formula; space group; system; theory; result
tetragonal PdAg3 intermetallic; I4/mmm; +3% uniaxial strain along [001]; LDA; "average DOS within approximately ±0.2 eV of the Fermi level 0.291 states/eV per atom; average Fermi velocity 9.934 10⁵ m/s; E(ε) − E(0) 2.754 meV atom⁻¹; tension-positive uniaxial stress 2.155 GPa"
monoclinic CdAlS2Cl; P2/m; -; MACE-MPA-0 (machine-learned potential); compression modulus 40 GPa